With DFT (r2SCAN), we obtain for half-Heusler LuNiBi a Poisson's ratio (Hill) of 0.241, a longitudinal wave speed c_L in a polycrystal of 3.887 km/s, an aggregate shear-wave velocity V_S of 2.270 km/s and a Debye temperature from elastic constants of 269.6 K.
With DFT (LDA), we obtain for La₂FeCoSi₂ in P4̄m2, tetragonal (-1.5% biaxial strain in the (100) plane, other dimensions held) an average DOS within approximately ±0.2 eV of the Fermi level of 0.498 states/eV per atom.
Calculations on GaAlSeS in P3m1, trigonal (+2.4% biaxial strain in the (0001) plane) with PBE+D3(BJ) yield a lattice parameter a of 3.746 angstrom, a unit cell dimension c of 15.63 angstrom, a calculated density of 3.633 g cm⁻³, an average nearest-neighbor distance ⟨d_NN⟩ of 2.418 angstrom, a shortest bond length from Se to its first coordination sphere of 2.457 angstrom and a longest Se–neighbour distance in the first coordination sphere of 2.468 angstrom.
With DFT (PBE), we obtain for InGaO₃ in P6₃/mmc, hexagonal (+0.8% biaxial strain in the (0001) plane) a directionally averaged hole effective mass (harmonic mean) of 1.592 m_0, a strain energy per atom of 1.163 meV per atom and an average of the two in-plane principal stresses (tension taken as positive) of 2.126 GPa.
With DFT (PBE), we obtain for ZrTi₄N₅ in I4/m, tetragonal (-1.2% uniaxial strain along [100]) a theoretical energy gap of 0.0 eV.
With PW91, we obtain for Cd₂Zn₆S₇Se in P3m1, trigonal a directionally averaged hole effective mass (harmonic mean) of 0.539 m_0.
Calculations on MgZnSn₂O₆ in Pm, monoclinic with DFT (PBE) yield a theoretical minimum direct band gap of 0.436 eV.
Calculations on Sr3Nb2SnO9 in P4/mmm with MACE-MPA-0 (machine-learned potential) yield a C44 of 57.82 GPa, a Poisson's ratio (Hill) of 0.282, a longitudinal wave speed c_L in a polycrystal of 6.539 km/s, an aggregate shear-wave velocity V_S of 3.603 km/s and a Debye temperature from elastic constants of 499.1 K.